- barium gold sulfide BaAuS6 in P-1, #2: r2SCAN+rVV10 (remark: without LO-TO splitting) top optical phonon 560 cm-1